## SiC: 4H-SiC with 3 C and 1 O added, and 2 Si removed, structure b513d5
r²SCAN results
E$_{rel}$ (start = 0): -7.58 eV

## TlInCl6 (P312)
r2SCAN+rVV10 results
magnetic moment per atom: 0.00 Bohr magnetons per atom